- cobalt silicide CoSi₂ in Fm-3m, Cu_{Co} center: PBEsol (remark: not checked against measurements) ΔEf relative to the most stable Cu site (Co-rich limit set by E_f = 0 for a native defect) 0.00 eV, ΔEf relative to the most stable Cu site (Si-rich limit set by E_f = 0 for a native defect) 0.00 eV, E_f − E_f,min for Cu sites at mid-range chemical potentials 0.00 eV
- intermetallic Mo₃Al in Pm-3n, Cu_{Mo} center: PBEsol (remark: not checked against measurements) ΔEf relative to the most stable Cu site (Mo-rich limit set by E_f = 0 for a native defect) 2.30 eV, ΔEf relative to the most stable Cu site (Al-rich limit set by E_f = 0 for a native defect) 0.00 eV, E_f − E_f,min for Cu sites at mid-range chemical potentials 0.94 eV
- intermetallic Al₃Ti in I4/mmm, Cu_{Ti} center, Strukturbericht D0_22: RPBE (remark: not checked against measurements) ΔEf relative to the most stable Cu site (Al-rich limit set by E_f = 0 for a native defect) 0.00 eV, ΔEf relative to the most stable Cu site (Ti-rich limit set by E_f = 0 for a native defect) 1.43 eV, E_f − E_f,min for Cu sites at mid-range chemical potentials 0.23 eV
- niobium silicide NbSi₂ in P6₂22, Cu_{Nb} center: RPBE (remark: not checked against measurements) ΔEf relative to the most stable Cu site (Nb-rich limit set by E_f = 0 for a native defect) 4.04 eV, ΔEf relative to the most stable Cu site (Si-rich limit set by E_f = 0 for a native defect) 0.00 eV, E_f − E_f,min for Cu sites at mid-range chemical potentials 0.89 eV
- zirconium silicide ZrSi₂ in Cmcm, Cu_{Si} center, Si 4c site with nearest-neighbor Si at 2.60 Å: r2SCAN (remark: not checked against measurements) ΔEf relative to the most stable Cu site (Zr-rich limit set by E_f = 0 for a native defect) 0.12 eV, ΔEf relative to the most stable Cu site (Si-rich limit set by E_f = 0 for a native defect) 0.81 eV, E_f − E_f,min for Cu sites at mid-range chemical potentials 0.12 eV
- intermetallic Ni₂Al₃ in P-3m1, Cu_{Al} center, Al sublattice, 2d sites: RPBE (remark: not checked against measurements) ΔEf relative to the most stable Cu site (Ni-rich limit set by E_f = 0 for a native defect) 0.59 eV, ΔEf relative to the most stable Cu site (Al-rich limit set by E_f = 0 for a native defect) 1.93 eV, E_f − E_f,min for Cu sites at mid-range chemical potentials 1.19 eV
- intermetallic RuAl in Pm-3m, Cu_{Ru} center: RPBE (remark: not checked against measurements) ΔEf relative to the most stable Cu site (Ru-rich limit set by E_f = 0 for a native defect) 0.00 eV, ΔEf relative to the most stable Cu site (Al-rich limit set by E_f = 0 for a native defect) 0.00 eV, E_f − E_f,min for Cu sites at mid-range chemical potentials 0.00 eV